- Lu2PbCl2 (R-3m), sheet, 1 layer: HSE06+D3(BJ) (remark: doubtful: it includes the strain energy of another functional's geometry) formation energy -1.42 eV per atom
- tetragonal CuPdBaSb2 (P4/nmm, tetragonal): PBEsol (remark: without LO-TO splitting) highest zone-center phonon frequency 172 cm⁻¹